When a nitrogen self-interstitial (N_i) in β-Si3N4 (charge -2, spin 1/2, about C1 symmetry, nucleus: Si with 5 N at 1.75 to 1.89 Å, 1.83 Å from the atom with the most spin) is calculated with r2SCAN on HSE06 geometries (remark: this charge is never the stable one), the spin density integrated over the atom's Voronoi cell is 0.004 electrons.
We ran r2SCAN on HSE06 geometries on Al on Si's site next to a vacancy of Si in diamond cubic Si [Fd-3m] (charge 0, spin 1/2, about C2h symmetry, nucleus: Si with 3 Si at 2.36 to 2.40 Å and 1 Al at 2.77 Å, with the most spin, mean of 2 alike) (remark: sensitive to the k-mesh) and found that its spin density integrated over the atom's Voronoi cell is 0.164 electrons.
When copper substituting for silicon (CuSi) in 4H-SiC [P6_3mc] (4H polytype, charge -1, spin 1, on the hexagonal site of Si, about C3v symmetry, nucleus: Cu with 4 C at 2.00 to 2.03 Å, part of the defect and with the most spin) is calculated with PBEsol on HSE06 geometries (remark: not fully relaxed), the spin density integrated over the atom's Voronoi cell is 0.517 electrons.
We ran r2SCAN on HSE06 geometries on carbon substituting for nitrogen (CN) in sinoite (Si2N2O) (charge 0, spin 1/2, about C1 symmetry, nucleus: C with 3 Si at 1.80 to 1.81 Å, part of the defect and with the most spin) and found that its spin density integrated over the atom's Voronoi cell is 0.788 electrons.
When an arsenic–vacancy defect pair (AsSi–VSi) in alpha-quartz SiO2 [P3_221] (charge 0, spin 1/2, about C1 symmetry, nucleus: Si with 4 O at 1.61 to 1.62 Å, 3.12 Å from the atom with the most spin) is calculated with DD-PBE0 on HSE06 geometries, the spin density integrated over the atom's Voronoi cell is 0.000 electrons.
When an yttrium–vacancy defect pair (YHf–VO) in monoclinic HfO2 [P2_1/c] (charge 0, spin 1/2, on the O site with 3 Hf at a mean 2.08 Å, about C1 symmetry, nucleus: Hf with 6 O at 2.03 to 2.22 Å, with the most spin) is calculated with DD-PBE0 on HSE06 geometries, the spin density integrated over the atom's Voronoi cell is 0.290 electrons.
When titanium substituting for hafnium (TiHf) in ordered Hf0.5Zr0.5O2 [Pc] (polar orthorhombic phase, Hf and Zr in alternate (001) planes, charge +2, spin 1, about C1 symmetry, nucleus: Ti with 7 O at 1.90 to 2.21 Å, part of the defect, 2.21 Å from the atom with the most spin) is calculated with PBEsol on HSE06 geometries (remark: a lower, rearranged state exists), the spin density integrated over the atom's Voronoi cell is -0.041 electrons.
When an oxygen self-interstitial (O_i) in cubic Y2O3 [Ia-3] (charge -1, spin 1/2, about C1 symmetry, nucleus: Y with 7 O at 2.26 to 2.38 Å, 2.26 Å from the atom with the most spin, mean of 2 alike) is calculated with r2SCAN on HSE06 geometries (remark: this charge is never the stable one), the spin density integrated over the atom's Voronoi cell is -0.007 electrons.
When lithium substituting for zinc (LiZn) in Ga1 In1 O4 Zn1 [P2/m] (Ga and Zn ordered in rows, charge 0, spin 1/2, about C1 symmetry, nucleus: Ga with 5 O at 1.87 to 2.12 Å, 1.91 Å from the atom with the most spin) is calculated with PBEsol on HSE06 geometries, the spin density integrated over the atom's Voronoi cell is -0.007 electrons.